Computed values

Experiment gives MnBi (P63/mmc) an ordered moment of 3.8 μB (NiAs type, powder, for Mn, 293 K, magnetic form factor extrapolated to zero scattering vector, neutron diffraction). WC predicts that MnBi (P63/mmc) has a DOS within ~0.2 eV of E_F of 0.511 states/eV per atom, a spin polarization near E_F of 3.61 % and a highest spin moment of any atom of 3.418 μB.
DFT (LDA) gives Zn substituting for In in zinc-blende InAs (F-43m) (1 in 16) (remark: doubtful: it includes the strain energy of another functional's geometry) a substitutional energy of 0.45 eV.